Crystal & Case & Theory & Remark & Core-level Zr 3d5/2 binding-energy shift (relative to the substrate's own line) [eV] & Initial-state part of the Zr 3d5/2 shift (relative to the substrate's own line) [eV] & Final-state (screening) part of the Zr 3d5/2 shift (relative to the substrate's own line) [eV] \\
\hline
bare monoclinic ZrO2(-111) & surface Zr atom (bonded to 6 O and H; 1.1 Å below the adsorbate-free surface's top heavy atom) beside intact adsorbed SiH3(NiPr2), coverage 0.75 per nm² & r²SCAN ΔSCF on r²SCAN+rVV10 geometries & its lab check passed, but had no case like this; less sure for a transition metal in a compound & 0.02 & 0.00 & 0.02 \\